At the HSE level, an O vacancy close to the o-Hf0.5Zr0.5O2(100)/a-SiO2 heterointerface (5.0 Å into the amorphous SiO2 from interface 1, total charge 0, reaction: Si-Si + HF → Si-F + H-Si) (remark: one path at one site in one model; may include a change elsewhere in the stack; not checked against measurements) shows a relative energy of the initial state (zero: separated neutral site and HF gas molecule) of -0.27 eV, an energy of the transition state with respect to the neutral site plus free HF of 1.17 eV and a final-state energy relative to the isolated neutral site and gas-phase HF of -1.81 eV.